First-principles data

We ran RPBE//rev-vdW-DF2 on Ni(tmeda)Cl2 adsorbed on Al/Ni-terminated NiAl(110) precovered with 12.2 Al per nm² (1.64 nm² cell, tmeda: tetramethylethylenediamine) (remark: the same calculation in rev-vdW-DF2 missed its lab check on clean surfaces; an adsorbed state may be short-lived; it may split as it lands; may be bound too weakly, as this method favours another spin) and found that its adsorption energy E_ads (negative = bound) is -0.72 eV and its ΔE_ads relative to the clean surface (positive = weaker adsorption) is -0.64 eV.
We ran ωB97M-V//ωB97X-D3(BJ) on the pre-reaction complex of the gas-phase ligand exchange Co(CH2CHCH2)(CO)3 + Al(CH3)2Cl → CoCl(CO)3 + Al(CH2CHCH2)(CH3)2 (singlet) (remark: not checked against measurements) and found that its H − H(separated reactants) at 298 K is -40.5 kJ/mol.
We ran rev-vdW-DF2 on the reaction Mo(NH)(PF3)2* → Mo(PF3)2* + NH* on Mo/N-terminated β-Mo2N(001) (remark: this method missed its lab check) and found that its activation energy from the adsorbed reactant is 0.51 eV.
We ran B2GP-PLYP-D3(BJ)//ωB97X-D3(BJ) on the gas-phase electron-impact dissociative ionization SbOF3 + e⁻ → F⁺ + SbOF2 + 2e⁻ (remark: not checked against measurements) and found that its thermodynamic threshold (T = 0 K) is 21.11 eV.